Calculated properties

compound  method  remark  rate per path of descending the step by a hop (25 °C) [s⁻¹]  rate per path of descending the step by a hop (100 °C) [s⁻¹]  rate per path of descending the step by a hop (250 °C) [s⁻¹]  rate per path of descending the step by a hop (400 °C) [s⁻¹]
single Ru adatom at an A step (square microfacet) of Ru(0001) whose edge carries W in every third site  transition-state theory on RPBE with PBEsol's prefactor  the same calculation in r2SCAN+rVV10 missed its lab check on barriers; the added element's arrangement is assumed  0.017  13  24000  1.6e+06
single adatom of Nb at a step of type A (square microfacet) on Re(0001)  transition-state theory on r2SCAN+rVV10  this method missed its lab check on barriers  0.0066  5.6  12000  890000